First-principles data

Q: What does RPBE give for a single tungsten adatom on Ru(0001) whose surface layer is a quarter Pb (remark: not checked against measurements; the adatom is metastable, as it's lower once it enters or rearranges the surface; it may sink or react before it hops; the added element's arrangement is assumed)?
A: The E_exch, barrier for swapping with a top-layer atom is 1.627 eV.

Q: What does PBEsol give for a single copper adatom on Ta(110) whose surface layer is a quarter Mn (remark: not checked against measurements; the clean slab's structure differs between functionals; the added element's arrangement is assumed)?
A: The E_exch, barrier for swapping with a top-layer atom is 0.926 eV.